Formula	System	Functional	Remark	Shortest hydrogen bond (O-H···N, from the surface's H to the acceptor) [Å]	Largest change in Zr-N bond length on adsorption [Å]	Largest change in C-N bond length on adsorption [Å]
Zr(NEtMe)4 adsorbed on α-cristobalite SiO2(101) with 4.9 single silanols per nm²	coverage 0.61 per nm², intact	r2SCAN+rVV10	at best metastable, as a reacted form is lower in r2SCAN+rVV10	1.56	0.124	0.018